Calculated properties

With LDA, we obtain for polar orthorhombic (Pca21) ZrO2 with Al on 6.25% of the cation sites, Ce on 3.12% of the cation sites and compensating vacancies on 1.56% of the O sites (stress-free, one quasi-random Zr29Al2CeO63 cell, uniform polarization reversal with oxygen crossing the cation planes, through Pbcm) (remark: not checked against measurements) a polarization switching barrier of 127.7 meV per formula unit, an energy of the polarization-reversed state with respect to the starting state, for a fixed dopant arrangement of 22.0 meV per formula unit and a switched charge density along c divided by two (Ps) of 76.3 μC cm⁻².
With HSE06 on r2SCAN+rVV10 geometries, we obtain for polar orthorhombic (Pca21) HfO2 with Ti on 6.25% of the cation sites (Hf30Ti2O64 SQS (one configuration), (001) film strained biaxially by -3%, collective polarization reversal with role reversal of polar and spacer layers) (remark: not checked against measurements) a polarization switching barrier of 85.8 meV per formula unit.
Calculations on wurtzite Al0.75Sc0.25N with Ga on 16.7% of the cation sites ((0001) film at +1% biaxial strain, one quasi-random Al28Sc12Ga8N48 cell, lowest unconstrained path found for polarization reversal in 48 formula units) with r2SCAN+rVV10 (remark: not checked against measurements) yield a polarization switching barrier of 77.5 meV per formula unit.
Calculations on polar orthorhombic (Pca21) HfO2 with N on 6.25% of the anion sites and compensating vacancies on 3.12% of the O sites (stress-free, Hf32O58N4 cell, uniform polarization reversal with oxygen crossing the cation planes, through Pbcm) with LDA (remark: not checked against measurements) yield a polarization switching barrier of 195.6 meV per formula unit, an energy of the polarization-reversed state with respect to the starting state, for a fixed dopant arrangement of 17.1 meV per formula unit and a switched charge density along c divided by two (Ps) of 77.3 μC cm⁻².
With LDA, we obtain for polar orthorhombic (Pca21) ZrO2 with Ge on 6.25% of the cation sites ((001) film at -2% biaxial strain, one quasi-random Zr30Ge2O64 cell, uniform polarization reversal with oxygen crossing the cation planes, through Pbcm) (remark: not checked against measurements) a polarization switching barrier of 115.8 meV per formula unit, an energy of the polarization-reversed state with respect to the starting state, for a fixed dopant arrangement of 0.5 meV per formula unit and a switched charge density along c divided by two (Ps) of 74.1 μC cm⁻².
Calculations on hexagonal wurtzite GaN with 8.33% anion-site As doping (Ga48N44As4 cell at zero stress, uniform ferroelectric switching through the h-BN-like structure) with LDA (remark: not checked against measurements) yield a polarization switching barrier of 528.5 meV per formula unit, an energy of the polarization-reversed state with respect to the starting state, for a fixed dopant arrangement of 0.0 meV per formula unit and a switched charge density along c divided by two (Ps) of 130.1 μC cm⁻².
With PBEsol, we obtain for Gd-doped wurtzite GaN with Gd on 8.33% of cation sites (film orientation (0001), +2% biaxial strain, single quasi-random Ga44Gd4N48 supercell, lowest unconstrained path located for switching 48 formula units) (remark: not checked against measurements) a polarization switching barrier of 85.6 meV per formula unit.
Calculations on HfO2 (polar orthorhombic, No. 29) doped with Y and Nb on 3.12% and 3.12% of the cation sites respectively (zero stress, single Hf30YNbO64 SQS cell, homogeneous polarization switching with polar and spacer layers interchanged) with r2SCAN+rVV10 (remark: not checked against measurements; another path to the same state is lower) yield a polarization switching barrier of 86.6 meV per formula unit.
With LDA, we obtain for polar orthorhombic (Pca21) ZrO2 with Y on 12.5% of the cation sites and Nb on 12.5% of the cation sites (stress-free, one quasi-random Zr24Y4Nb4O64 cell, lowest unconstrained path found for polarization reversal in 32 formula units) (remark: not checked against measurements) a polarization switching barrier of 16.3 meV per formula unit.
Calculations on polar orthorhombic (Pca21) HfO2 with Ce on 6.25% of the cation sites ((111) film, 0% biaxial strain, Hf30Ce2O64 SQS cell, homogeneous polarization switching via the tetragonal phase) with r2SCAN (remark: not checked against measurements) yield a polarization switching barrier of 72.6 meV per formula unit, an energy of the polarization-reversed state with respect to the starting state, for a fixed dopant arrangement of 3.2 meV per formula unit and a switched charge density along c divided by two (Ps) of 49.6 μC cm⁻².
With PBEsol, we obtain for polar orthorhombic (Pca21) Hf0.5Zr0.5O2 ((111) film, 0% biaxial strain, Hf16Zr16O64 SQS cell, homogeneous polarization switching via the tetragonal phase) (remark: not checked against measurements) a polarization switching barrier of 59.5 meV per formula unit and a switched charge density along c divided by two (Ps) of 54.5 μC cm⁻².
With r2SCAN+rVV10, we obtain for yttrium- and silicon-doped Pca2_1 HfO2 with the two dopants on 6.25% and 3.12% of the cation sites respectively and 1.56% of the O sites vacant for charge compensation (zero pressure, single Hf29Y2SiO63 SQS realization, uniform (no nucleation or domain walls) switching via Pbcm with through-plane O displacement past the cations) (remark: not checked against measurements) a polarization switching barrier of 150.7 meV per formula unit, an energy of the polarization-reversed state with respect to the starting state, for a fixed dopant arrangement of 10.7 meV per formula unit and a switched charge density along c divided by two (Ps) of 71.1 μC cm⁻².
Calculations on polar orthorhombic (Pca21) HfO2 with La on 3.12% of the cation sites and Ta on 3.12% of the cation sites (stress-free, one quasi-random Hf30LaTaO64 cell, uniform polarization reversal through the tetragonal structure) with HSE06 on r2SCAN+rVV10 geometries (remark: not checked against measurements) yield a polarization switching barrier of 71.2 meV per formula unit.
Calculations on polar orthorhombic (Pca21) ZrO2 with Mg on 3.12% of the cation sites and compensating vacancies on 1.56% of the O sites ((111) epitaxial film, biaxial strain of +3%, alloy modelled by one Zr31MgO63 SQS, spatially uniform switching by oxygen transit through the metal planes, via Pbcm) with r2SCAN (remark: not checked against measurements; the polar phase is strongly distorted) yield a polarization switching barrier of 160.2 meV per formula unit, an energy of the polarization-reversed state with respect to the starting state, for a fixed dopant arrangement of -5.1 meV per formula unit and a switched charge density along c divided by two (Ps) of 78.0 μC cm⁻².
Calculations on polar orthorhombic (Pca21) Hf0.5Zr0.5O2 with Al on 6.25% of the cation sites and compensating vacancies on 1.56% of the O sites ((111) film, +1% biaxial strain, Hf15Zr15Al2O63 SQS cell, homogeneous polarization switching via the tetragonal phase) with LDA (remark: not checked against measurements; the tetragonal structure is distorted) yield a polarization switching barrier of 48.3 meV per formula unit, an energy of the polarization-reversed state with respect to the starting state, for a fixed dopant arrangement of 38.9 meV per formula unit and a switched charge density along c divided by two (Ps) of 45.2 μC cm⁻².
Calculations on wurtzite GaN co-doped with Zn (4.17% of cation sites) and Zr (4.17% of cation sites) (cell relaxed to zero stress, single Ga44Zn2Zr2N48 SQS, all units switched together via the layered hexagonal phase) with PBEsol (remark: not checked against measurements) yield a polarization switching barrier of 405.5 meV per formula unit, an energy of the polarization-reversed state with respect to the starting state, for a fixed dopant arrangement of 1.0 meV per formula unit and a switched charge density along c divided by two (Ps) of 131.2 μC cm⁻².
With HSE06 on r2SCAN+rVV10 geometries, we obtain for Lu-doped wurtzite GaN with Lu on 25% of cation sites (zero stress, one Ga36Lu12N48 SQS supercell, best unconstrained minimum-energy path found for switching 48 f.u.) (remark: not checked against measurements) a polarization switching barrier of 77.5 meV per formula unit.
Calculations on Sc-doped wurtzite GaN with Sc on 50% of cation sites (cell relaxed to zero stress, single Ga24Sc24N48 SQS, all units switched together via the layered hexagonal phase) with r2SCAN+rVV10 (remark: not checked against measurements) yield a polarization switching barrier of 78.8 meV per formula unit and an energy of the polarization-reversed state with respect to the starting state, for a fixed dopant arrangement of 1.8 meV per formula unit.
With r2SCAN, we obtain for wurtzite GaN with Sc on 37.5% of the cation sites (stress-free, one quasi-random Ga30Sc18N48 cell, uniform polarization reversal through the layered hexagonal structure) (remark: not checked against measurements) a polarization switching barrier of 178.3 meV per formula unit and an energy of the polarization-reversed state with respect to the starting state, for a fixed dopant arrangement of -0.7 meV per formula unit.
Calculations on Sc-doped wurtzite AlN with Sc on 16.7% of cation sites ((0001) film, +2% biaxial strain, Al40Sc8N48 SQS cell, homogeneous polarization switching via the h-BN-like structure) with r2SCAN (remark: not checked against measurements) yield a polarization switching barrier of 203.3 meV per formula unit and an energy of the polarization-reversed state with respect to the starting state, for a fixed dopant arrangement of 0.8 meV per formula unit.
Calculations on gallium- and scandium-doped Pca2_1 Hf0.5Zr0.5O2 with the two dopants on 6.25% and 6.25% of the cation sites respectively and 3.12% of the O sites vacant for charge compensation (zero stress, one Hf14Zr14Ga2Sc2O62 SQS supercell, best unconstrained minimum-energy path found for switching 32 f.u.) with r2SCAN (remark: not checked against measurements; a more distorted form of the stress-free polar phase is lower) yield a polarization switching barrier of 31.8 meV per formula unit.
With r2SCAN, we obtain for ZrO2 (polar orthorhombic, No. 29) doped with In and Nb on 6.25% and 6.25% of the cation sites respectively (zero stress, single Zr28In2Nb2O64 SQS cell, homogeneous polarization switching with polar and spacer layers interchanged) (remark: not checked against measurements; another path to the same state is lower) a polarization switching barrier of 60.3 meV per formula unit.
Calculations on polar orthorhombic (Pca21) ZrO2 with Gd on 6.25% of the cation sites and compensating vacancies on 1.56% of the O sites ((001) film at 0% biaxial strain, one quasi-random Zr30Gd2O63 cell, lowest unconstrained path found for polarization reversal in 32 formula units) with r2SCAN+rVV10 (remark: not checked against measurements) yield a polarization switching barrier of 18.5 meV per formula unit.
Calculations on polar orthorhombic (Pca21) Hf0.5Zr0.5O2 with Ti on 6.25% of the cation sites ((001) film, -2% biaxial strain, Hf15Zr15Ti2O64 SQS cell, homogeneous polarization switching via the tetragonal phase) with r2SCAN+rVV10 (remark: not checked against measurements) yield a polarization switching barrier of 66.6 meV per formula unit, an energy of the polarization-reversed state with respect to the starting state, for a fixed dopant arrangement of 2.7 meV per formula unit and a switched charge density along c divided by two (Ps) of 61.5 μC cm⁻².